Simulation summary

Task: estimate the r2SCAN ΔSCF result for the carbon-sulfur pair (CSi–SC) in 4H-silicon carbide (4H polytype, charge 0, on the C site with 4 Si at 1.88 to 1.90 Å and the Si site with 4 C at 1.88 to 1.89 Å, atom: Si with 3 C at 1.85 Å and 1 S at 2.14 Å, 2.1 Å from the defect) (remark: such values missed their lab check; the frozen core may make Si's shifts 10 to 20% too large).
Answer: core-level Si 2p binding-energy shift (relative to the same site in the perfect crystal) 0.46 eV, core-level Si 2p binding-energy shift (relative to the mean over Si's sites in the perfect crystal) 0.48 eV, initial-state part of the Si 2p shift (relative to the same site in the perfect crystal) 0.48 eV and final-state (screening) part of the Si 2p shift (relative to the same site in the perfect crystal) -0.02 eV

Q: What does HSE06 ΔSCF give for a Si atom (bonded to 3 C at 1.85 to 1.88 Å; 2.0 Å from the defect's centre; 3.2 Å into the 4H-SiC from the interface at the Si face (0001) of 4H-SiC) at a C vacancy (charge +2; 3.8 Å into the 4H-SiC from the interface at the Si face (0001) of 4H-SiC) in a stack of SiO2 on 4H-SiC(0001) and (000-1) (remark: atoms' shifts narrowly missed their lab check; one small model of the interface; the frozen core made Si's shifts 12% too large in test molecules)?
A: The core-level Si 2p binding-energy shift (relative to the mean line inside the 4H-SiC without the defect) is 1.17 eV.

Task: estimate the HSE06 ΔSCF result for a Si atom (bonded to 3 N at 1.71 to 1.77 Å and 1 Se at 2.29 Å; bonded to the added Se; 2.1 Å into the amorphous Si3N4 from the interface at the metal face (0001) of Al0.25Ga0.75N) at an N dangling bond (backed by two Si and one Al) with Se in place of the N (charge +1; spin moment 1 μB; 1.4 Å into the amorphous Si3N4 from the interface at the metal face (0001) of Al0.25Ga0.75N) in a stack of Si3N4/Al0.25Ga0.75N (polar faces) (remark: atoms' shifts narrowly missed their lab check; one small model of the interface; the mean of any spin-split line; its carriers may lie in a trap of the stack's own; the frozen core made Si's shifts 12% too large in test molecules).
Answer: core-level Si 2p binding-energy shift (relative to the same atom without the defect) 0.01 eV

Q: What does HSE06 ΔSCF give for a Si atom (bonded to 2 Si at 2.35 to 2.37 Å and 1 Ge at 2.42 Å; 0.0 Å from the defect's centre; 0.6 Å into the Si0.75Ge0.25 from the interface) at a Si dangling bond (backed by two Si and one Ge) (charge -1; 0.6 Å into the Si0.75Ge0.25 from the interface) in a stack of nitridated SiO2 on Si0.75Ge0.25(110) strained to Si (remark: atoms' shifts narrowly missed their lab check; one small model of the interface; the frozen core made Si's shifts 12% too large in test molecules)?
A: The core-level Si 2p binding-energy shift (relative to the mean line inside the Si0.75Ge0.25 without the defect) is -1.42 eV.